We ran DFT-r2SCAN on a (100) slab of MgTl2SiTe4 (I-42m, #121) (12.5 Å film) and found that its ionization potential (IP) is 5.7 eV.

When a (010) surface slab of Li2TlCl3 (about 8 Å thick (on the ordered crystal's own axes)) is calculated with optB88-vdW, the ionization potential (IP) is 6.4 eV.

When a (100) slab of AgCuS (Pnma, #62) (15.9 Å film) is calculated with sX-LDA, the ionization potential (IP) is 4.0 eV.

We ran DFT-PBEsol on a (001) slab of ScInZnSe3 (P21/m, #11) (9.7 Å film) and found that its ionization potential (IP) is 5.1 eV.

We ran DFT-HSE06 on a (010) slab of RbHS (P21/m, #11) (15.1 Å film) and found that its ionization potential (IP) is 5.3 eV.

We ran HISS+SOC on a (010) slab of Mg2TaN3 (C2/m, #12) (9.2 Å film) and found that its ionization potential (IP) is 5.3 eV.

We ran DFT-HSE06 on a sheet of VSe2 and found that its ionization potential (IP) is 6.2 eV.

When a (10-10) surface slab of Na3Ba3As2Bi (about 7 Å thick (on the ordered crystal's own axes), with Ca for the outermost Ba) is calculated with DFT-r2SCAN, the ionization potential (IP) is 3.1 eV.

We ran DFT-HSE06 on the (311) surface of CaF2 (Fm-3m) (6.5 Å film) and found that its ionization potential (IP) is 9.6 eV. Experimentally, CaF2 (Fm-3m) has an ionisation energy of 11.96 eV (printed as work function, counted from valence band top).

When a (010) slab of MgCdTe2 (C2/m, #12) (4.2 Å film) is calculated with DFT-PBEsol, the ionization potential (IP) is 4.9 eV.

We ran WC on a (110) slab of Zn2OS (I-42d, #122) (7.0 Å film) and found that its ionization potential (IP) is 5.9 eV.

We ran r2SCAN+rVV10 on a free-standing 2D crystal of MgSnAt4 (C2/m, #12) (1 layer) and found that its ionization potential (IP) is 5.4 eV.

When a (010) slab of NaAlSe2 (C2/c, #15) (13.2 Å film) is calculated with DFT-PBEsol, the ionization potential (IP) is 5.9 eV.

We ran r2SCAN+D3(BJ)+SOC on a free-standing 2D crystal of Bi2Sb2S3Se3 (Pmc21, #26) (1 layer) (remark: doubtful: this method may have relaxed the cell to another structure than the given one) and found that its ionization potential (IP) is 5.6 eV.

We ran HSEsol on a (11-20) slab of MgCN2 (P63/mmc, #194) (6.5 Å film) and found that its ionization potential (IP) is 6.3 eV.

We ran DFT (LDA) on a sheet of GeO (Pmn21) (1 layer) and found that its ionization potential (IP) is 6.1 eV.

We ran HSE06+D3 on a free-standing 2D crystal of ZrSSe (P2/m, #10) (1 layer) and found that its ionization potential (IP) is 6.5 eV.

When a (001) slab of Ca2SiO4 (C2/c, #15) (8.9 Å film) is calculated with DFT-r2SCAN, the ionization potential (IP) is 6.7 eV.

When a (100) slab of Fr2HgF2Cl2 (I4/mmm, #139) (12.4 Å film) is calculated with DFT-HSE06, the ionization potential (IP) is 6.3 eV.

When the (001) surface of BaSe3 (Cmcm) (5.8 Å film) is calculated with r2SCAN+D4, the ionization potential (IP) is 4.9 eV.

We ran DFT-r2SCAN on the (010) surface of ZrO2 (C2/m) (11.8 Å film) and found that its ionization potential (IP) is 6.7 eV.

We ran optB88-vdW on a (110) slab of Cu2HfSe2Te (C2/m, #12) (3.8 Å film) and found that its ionization potential (IP) is 5.6 eV.

When a sheet of BaSbSe2F (P21/c) (1 layer) is calculated with rVV10, the ionization potential (IP) is 5.7 eV.

When the (100) surface of Cd2Hg3Te5 (Imm2) (9.2 Å film) is calculated with DFT-HSE06, the ionization potential (IP) is 5.5 eV.

When a (11-20) film of GdCuO2 (about 7 Å thick (on the ordered crystal's own axes), with La for the outermost Gd) is calculated with HISS, the ionization potential (IP) is 4.4 eV.

We ran rSCAN on a (010) slab of Ag2TlAsS4 (I222, #23) (10.1 Å film) and found that its ionization potential (IP) is 5.5 eV.

When the (010) surface of BeZnTe2 (Pna21) (16.5 Å film) is calculated with DFT-PBEsol, the ionization potential (IP) is 5.2 eV.

We ran DFT (LDA) on the (001) surface of KNaZnO2 (C2/c) (6.7 Å film) and found that its ionization potential (IP) is 4.1 eV.

When the (100) surface of CdHgZn3Se5 (Imm2) (6.2 Å film) is calculated with HSE03, the ionization potential (IP) is 5.7 eV.

We ran DFT-PBEsol on the (11-20) surface of WMoSi2C4 (P3m1) (4.6 Å film) and found that its ionization potential (IP) is 4.9 eV.

When a (11-20) slab of MgPbSnSe3 (P3m1, #156) (8.3 Å film) is calculated with TASK, the ionization potential (IP) is 4.9 eV.

When a (001) slab of NaAsS2 (C2/c, #15) (13.7 Å film) is calculated with DFT-HSE06, the ionization potential (IP) is 5.5 eV.